First-principles data

compound  space group  system  functional  remark  result  measured
LiY  Pm3̄m  -  r²SCAN  -  ρ 3.04 g/cm³; energy above the convex hull of competing phases 153 meV/atom; cohesion energy 2.70 eV/atom; density of states at the Fermi level 1.11 per eV per atom  -
Nd₂PdPb  Pm  -  r²SCAN  -  cell volume per atom 27.6 Å3/atom  -
Si₃PCl  Pca2₁  -  r2SCAN+rVV10  -  formation energy per atom -0.40 eV/atom  -
NbV3Mn6  P4/mmm  (101) surface  r²SCAN  -  WF 3.72 eV  -
ZnCoO₂  P4̄m2  -  r2SCAN+U  -  magnetization M 0.00 μB per atom  -
ZrMoGa₃  C2/c  -  PBEsol  -  cell volume per atom 16.4 Å3/atom  -
InN  P63/mmc  -  r²SCAN  -  ρ 7.23 g/cm³; cohesion energy 3.58 eV/atom  InN (P63mc): cohesive energy = 3.86 eV per atom (heats of formation); InN (wurtzite, P63mc): density = 6.88 g/cm³ (300 K)
CdBe₂O₃  Pm  -  r²SCAN  -  formation energy per atom -2.35 eV/atom  -
PtAu₂ZrO₅  P4mm  -  r²SCAN  -  ρ 8.89 g/cm³; energy above the convex hull of competing phases 358 meV/atom; cohesion energy 4.73 eV/atom; density of states at the Fermi level 0.19 per eV per atom  -
Li₂Zn₃P₂H₂  P2₁  -  r²SCAN  -  cell volume per atom 14.6 Å3/atom  -
Ba3FeTiN4  C2/m  -  r²SCAN  -  ρ 5.18 g/cm³; energy above the convex hull of competing phases 27 meV/atom; cohesion energy 4.88 eV/atom  -
Gd₂Si₂O₇ (gadolinium disilicate)  P2₁/c  -  r²SCAN  not an altermagnet, but too close in energy to one to be ranked  current spin polarization P (maximized over direction) 0.00 %; largest altermagnetic band splitting 0.00 eV; avg. altermagnetic splitting ΔE_avg 0.000 eV  -